First-principles data

compound  symmetry  method  refractive index from the HSE06 hybrid functional  Δn (HSE06)
Ca2 O6 Rh1 V1  P2₁/c, #14  HSE06, on the structure from r2SCAN+U, of the electrons alone, at long wavelengths  2.753  0.052
Mo2 O8 Sn1  P2₁3, #198  HSE06, on the structure from r2SCAN, of the electrons alone, at long wavelengths  1.765  0.000
Hf1 Lu4 O8  Cmc2₁, #36  HSE06, on the structure from PBE0, of the electrons alone, at long wavelengths  1.830  0.037
AlRe₃O₁₂ (aluminum perrhenate)  R3c, #161  HSE06, on the structure from r2SCANh, of the electrons alone, at long wavelengths  1.614  0.030
Cu2Nb4O11  P21  HSE06, on the structure from r2SCAN+U, of the electrons alone, at long wavelengths  2.384  0.121